compound, case, theory, remark, result
"3-atom Nb cluster on the bare, p(2×2)-reconstructed Si(100) surface with buckled dimers", "lowest-energy isomer identified, without surface reaction", r2SCAN+rVV10, this method missed its lab check; may include a change of the surface itself; an atom lies within the surface; a much lower form may have been missed; rests on an intact structure that is metastable against reacting with the surface; the flat form isn't level, energy per atom relative to the bulk metal 0.82 eV; binding energy per atom against free atoms (positive if bound) 5.94 eV
Ru 3-atom cluster on α-cristobalite SiO2(101) with 4.9 Cl per square nanometre, "lowest-energy isomer identified, without surface reaction", r2SCAN+rVV10, this method missed its lab check; rests on an intact structure that is metastable against reacting with the surface, energy per atom relative to the bulk metal 4.12 eV; binding energy per atom against free atoms (positive if bound) 2.55 eV
clean TiC(100) surface with an adsorbed Pd_3 cluster, "lowest-energy isomer identified, without surface reaction", r2SCAN+rVV10, this method missed its lab check; this method wrongly makes the bulk metal magnetic, energy per atom relative to the bulk metal 0.61 eV
Nb_4/β-Si3N4(0001) (bare surface), "lowest-energy isomer identified, without surface reaction", rev-vdW-DF2, "the same calculation in r2SCAN+rVV10 missed its lab check; an atom lies within the surface; a cluster fell apart in this method; the surface is metastable, as it has a lower form", energy per atom relative to the bulk metal 0.13 eV
clean RuAl(110) surface with an adsorbed Pd_6 cluster, "lowest-energy isomer identified, without surface reaction", RPBE, the same calculation in r2SCAN+rVV10 missed its lab check; this method wrongly makes the bulk metal magnetic, energy per atom relative to the bulk metal -0.25 eV
a 6-atom Pd cluster on bare ZrN(100), "lowest form found, unreacted with the surface", RPBE, the same calculation in r2SCAN+rVV10 missed its lab check; the program warned about an electronic state; this method wrongly makes the bulk metal magnetic, energy per atom relative to the bulk metal 0.29 eV
"Pd2 on S-deficient monolayer MoS2 (freestanding, one S vacancy per 16 top S sites)", "lowest-energy isomer identified, without surface reaction", r2SCAN+rVV10, this method missed its lab check; this method wrongly makes the bulk metal magnetic; the flat form isn't level, energy per atom relative to the bulk metal 0.81 eV
Cu_2/C54-TiSi2(001) (bare), "putative ground state, reactive adsorption included", r2SCAN+rVV10, "this method missed its lab check; it reacts with the surface, and a lower structure may well be missing; the thin slab distorts; the surface is metastable, as it has a lower form", energy per atom relative to the bulk metal -0.67 eV; binding energy per atom against free atoms (positive if bound) 4.80 eV